* Au6Al in R-3: SevenNet-l3i5 (machine-learned potential) formation energy from the elements -0.10 eV atom⁻¹
* AgHF2 in P63/mmc: DFT (r2SCAN) formation energy from the elements -1.40 eV atom⁻¹
* Sr2V2O7 in Cmcm: WC (remark: doubtful: it includes the strain energy of another functional's geometry) formation energy from the elements -2.89 eV atom⁻¹
* HfZrW$_{2}$Se$_{2}$Te$_{6}$ in Pm: rev-vdW-DF2 formation energy from the elements -0.43 eV atom⁻¹
* Pt$_{4}$Cd$_{3}$Al in I4/mmm: TM formation energy from the elements -0.48 eV atom⁻¹
* Sn$_{5}$STe$_{4}$ in R$\bar{3}$m: MACE-MPA-0 (machine-learned potential) formation energy from the elements -0.32 eV atom⁻¹
* RuCo$_{4}$Ni$_{5}$ in P3m1: AM05 (remark: doubtful: it includes the strain energy of another functional's geometry) formation energy from the elements 0.06 eV atom⁻¹
* TaFeNi$_{2}$ in P4/mmm: hybrid DFT (HSE06) (remark: doubtful: it includes the strain energy of another functional's geometry) formation energy from the elements -0.01 eV atom⁻¹
* HfNi$_{5}$ in Cmmm: PET-OMat-S (machine-learned potential) formation energy from the elements -0.31 eV atom⁻¹
* La$_{2}$Pt$_{3}$Zn$_{3}$ in Amm2: DFT (LDA) formation energy from the elements -0.66 eV atom⁻¹
* In$_{2}$Ga$_{2}$S$_{3}$Te in Pm: DFT (r2SCAN) formation energy from the elements -0.57 eV atom⁻¹
* YSc$_{2}$P$_{3}$ in I4/mmm: hybrid DFT (HSE06) (remark: doubtful: it includes the strain energy of another functional's geometry) formation energy from the elements -1.70 eV atom⁻¹
* Cd3Y3AgCuZn in P-6: AM05 (remark: doubtful: it includes the strain energy of another functional's geometry) formation energy from the elements -0.35 eV atom⁻¹
* MgScHf in I4mm: MS2 formation energy from the elements 0.00 eV atom⁻¹
* Nb$_{2}$HfTaC$_{2}$N$_{2}$ in C2/m: DFT (PBEsol) formation energy from the elements -1.07 eV atom⁻¹
* MoFe$_{5}$ in P$\bar{6}$2m: DFT (PBEsol) formation energy from the elements 0.05 eV atom⁻¹
* Ti$_{3}$Ga in Cmcm: DFT (PBEsol) formation energy from the elements -0.36 eV atom⁻¹
* Sb$_{2}$AlNAs$_{2}$ in P$\bar{3}$m1: WC formation energy from the elements 0.25 eV atom⁻¹
* AlNi2Cu5 in C2/m: DFT (r2SCAN) (remark: doubtful: it includes the strain energy of another functional's geometry) formation energy from the elements -0.13 eV atom⁻¹
* Ag$_{2}$CdSnSe$_{4}$ in Ama2: DFT (PBEsol) (remark: doubtful: it relaxed to a cell whose proportions differ from the given one's by over 8%) formation energy from the elements -0.22 eV atom⁻¹ [observed: Ag2CdSnSe4 (orthorhombic, Cmc21): formation enthalpy -300.8 kJ/mol (298 K, EMF)]
* Pb$_{3}$ZnS$_{3}$Se in R3m: DFT (r2SCAN) formation energy from the elements -0.60 eV atom⁻¹
* Cu$_{3}$Sn$_{2}$Sb in P4/mmm: AM05 formation energy from the elements 0.21 eV atom⁻¹
* Pd2PtCd2O8 in C2/m: rSCAN (remark: doubtful: it includes the strain energy of another functional's geometry) formation energy from the elements -0.83 eV atom⁻¹
* Al$_{8}$Te$_{3}$Se in Amm2: mBEEF (remark: doubtful: it includes the strain energy of another functional's geometry) formation energy from the elements 0.03 eV atom⁻¹
* Y2Ni3SnGe4 in P-4m2: vdW-DF-cx (remark: doubtful: it includes the strain energy of another functional's geometry) formation energy from the elements -0.55 eV atom⁻¹
* Sc$_{2}$MnNi$_{3}$ in Cmmm: MS-B86bl (remark: doubtful: it includes the strain energy of another functional's geometry) formation energy from the elements -0.33 eV atom⁻¹
* Pb$_{3}$Nb$_{2}$TiO$_{9}$ in P$\bar{3}$m1: MACE-MPA-0 (machine-learned potential) formation energy from the elements -2.19 eV atom⁻¹
* MgIn2S4 in R-3m: DFT (LDA) formation energy from the elements -0.95 eV atom⁻¹
* UGe$_{2}$ in Cmmm: PET-OMat-S (machine-learned potential) formation energy from the elements -0.27 eV atom⁻¹ [observed: formation enthalpy -20.9 kcal/mol (298 K)]
* RbKHgTe in F-43m: DFT (PBEsol) formation energy from the elements -0.72 eV atom⁻¹
* ZrTi3Si3Ge in Pm: DFT (PBEsol) formation energy from the elements -0.83 eV atom⁻¹
* MoMnAs in P-43m: DFT (r2SCAN) formation energy from the elements 0.17 eV atom⁻¹